Simulation summary

When Al3GaO6 (space group Pm) is calculated with PBEsol, the average nearest-neighbor distance around Al (CN = 5) is 1.878 Å and the average nearest-neighbor distance around Ga (CN = 5) is 2.035 Å. When ordered InAl0.5Ga0.5O3 (space group #6) is calculated with PBE, the average nearest-neighbor distance around Al (CN = 5) is 1.897 Å and the average nearest-neighbor distance around Ga (CN = 5) is 1.962 Å. When AlIn3P2O10 (space group P1) is calculated with r²SCAN, the average nearest-neighbor distance around Al (CN = 5) is 2.046 Å.